{"formula": "aqueous [Ag(C3H4N2)(H2O)2]⁺", "case": "trigonal planar, singlet, ligand bound by 1 ring N, protonated at ring N; ligand, in any protonation state: pyrazole", "xc": "ωB97M-V/SMD//B3LYP-D4 with 12 explicit outer waters", "total charge on the outer waters from IAO population analysis [e]": 0.25}
{"formula": "Co substitutional at the Mo site of freestanding single-layer 2H-MoS2", "xc": "HSE06", "remark": "such sites, shapes and spins missed their lab check", "net spin polarization N_↑ − N_↓ in the 0 charge state [μ_B]": 3, "separation between the Co atom and its closest neighbour, S, for q = 0 [angstrom]": 2.39, "Bader (QTAIM) charge of the Co atom, q = 0 [e]": 0.89, "net spin polarization N_↑ − N_↓ in the -1 charge state [μ_B]": 4, "separation between the Co atom and its closest neighbour, S, for q = -1 [angstrom]": 2.41, "Bader (QTAIM) charge of the Co atom, q = -1 [e]": 0.92}
{"formula": "amorphous InGaZnO4 of low density (4.75 g/cm³)", "case": "O atom (neighbours Zn at 1.90 Å (which has 4 O), In at 2.08 Å (4 O), In at 2.15 Å (5 O); 3.02 Å from the defect) at an O vacancy (charge +1; the missing O was bonded to 1 In and 2 Zn; nearest metals In at 1.9 Å, Zn at 2.4 Å, Zn at 2.7 Å, Ga at 3.2 Å and Ga at 3.4 Å)", "xc": "r2SCAN", "remark": "a learned potential made the glass; this form is never the stable one in HSE06", "site-projected s spin magnetisation (PAW sphere) [electrons]": 0.010, "np↑ − np↓ within the atomic PAW sphere [electrons]": 0.068}
{"formula": "SiN(CH3)2_ads + H_ads -> HN(CH3)2_ads + Si_ads on NiSi(111) (mixed Ni/Si-terminated)", "xc": "RPBE//rev-vdW-DF2", "remark": "the saddle is only one stage's, and another may be higher; a much lower path may exist; DFT didn't follow the whole path", "activation energy relative to the separately adsorbed reactants [eV]": 1.80}
{"formula": "the gas-phase reaction GeMe2 → GeMe + Me", "xc": "a collision-limit estimate on r²SCAN-D4//PBE0-D3(BJ)", "remark": "not checked against measurements; a structure keeps a stray imaginary mode", "common logarithm of an upper bound on the high-pressure-limit rate constant in s⁻¹ at 200 °C": -9.9, "common logarithm of an upper bound on the high-pressure-limit rate constant in s⁻¹ at 300 °C": -5.1, "common logarithm of an upper bound on the high-pressure-limit rate constant in s⁻¹ at 400 °C": -1.7}
{"formula": "gas-phase DEA reaction RuOBr2 + e⁻ → RuBr2 + O⁻", "xc": "B2GP-PLYP-D3(BJ)//ωB97X-D3(BJ)", "remark": "not checked against measurements; a ground state's spin is unsure", "0 K thermochemical threshold energy [eV]": 3.46}
{"formula": "SiC", "sg": "No. 186", "case": "Si vacancy at the C core of the Frank partial of vacancy type, 4H, 1/4[0001] Burgers vector, ⟨11-20⟩ line, (0001) fault, lowest core configuration found, one defect per 12.3 Å of dislocation line", "xc": "HSE06 on r²SCAN geometries", "remark": "not checked against measurements; a neighbour fills the vacancy at the core or in the bulk", "equilibrium charge state q at the dislocation core for EF = E_VBM + Eg/2 [e]": 0.00, "equilibrium charge state q in the bulk for EF = E_VBM + Eg/2 [e]": 1, "+2/+1 charge-state transition energy at the dislocation core, referenced to the bulk valence band edge [eV]": 1.17, "+1/0 charge-state transition energy at the dislocation core, referenced to the bulk valence band edge [eV]": 1.23, "0/-1 charge-state transition energy at the dislocation core, referenced to the bulk valence band edge [eV]": 1.85, "charge transition level ε(+2/+1) in the bulk, relative to the VBM [eV]": 1.32}
{"formula": "the gas-phase oxidative addition WCp2 + CH3OH → WH(CH3O)Cp2", "xc": "ωB97X-D3(BJ)", "reaction entropy ΔSr (298 K, 1 bar) [J/(mol K)]": -196.9, "ΔZPE of reaction [kJ/mol]": 6.1}
{"formula": "NBN adsorbed on Ir(111)", "xc": "optB88-vdW//rev-vdW-DF2", "remark": "the same calculation in rev-vdW-DF2 missed its lab check", "formation energy relative to NH3(g), BH3(g) and H2(g) [eV]": 0.46}
{"formula": "2×1-reconstructed clean Ge(001)", "case": "reaction SiH2Cl2(g) → SiHCl2* + H* (dissociative adsorption; SiHCl2 goes to the Ge atom and H to the Si atom) at the two atoms of one dimer (bare Ge and bare Si), lateral cell area of 2.56 nm²", "xc": "r²SCAN+rVV10", "TS distance between the Si and Ge atoms that become bonded [angstrom]": 2.96, "TS distance between the H and Si atoms that become bonded [angstrom]": 1.67, "TS bond length of the Si–H bond that is cleaved [angstrom]": 1.63, "lower bound on the magnitude of the imaginary frequency at the transition state [cm^-1]": 148}
{"formula": "beta-Si3N4 (0001) surface, 6.0 NH2/nm² + 6.0 NH/nm²", "case": "reaction N-H* + SiI4 → N-SiI3* + HI (first ligand exchange), lateral cell area of 1.50 nm²", "xc": "transition-state theory on RPBE//r²SCAN+rVV10", "remark": "r2SCAN+rVV10 missed its lab check on barriers; a lower path may exist", "common logarithm of the barrier-crossing frequency per free site, in s⁻¹, from the gas at 1 Torr and 100 °C": -27.0, "common logarithm of the barrier-crossing frequency per free site, in s⁻¹, from the gas at 1 Torr and 200 °C": -21.5, "common logarithm of the barrier-crossing frequency per free site, in s⁻¹, from the gas at 1 Torr and 300 °C": -17.9, "common logarithm of the barrier-crossing frequency per free site, in s⁻¹, from the gas at 1 Torr and 400 °C": -15.3}
{"formula": "decomposition of surface-bound CH3CH2OH to surface-bound CH3CH2O and H on Rh(111) with 9.9 coadsorbed CO per nm²", "case": "lateral cell area: 1.01 nm²", "xc": "harmonic transition-state theory on RPBE//rev-vdW-DF2", "remark": "the reactant is unbound in this method, so this means little", "log10 of the forward rate constant in s⁻¹ at 200 °C": -0.1, "log10 of the forward rate constant in s⁻¹ at 300 °C": 2.2, "log10 of the forward rate constant in s⁻¹ at 400 °C": 3.8}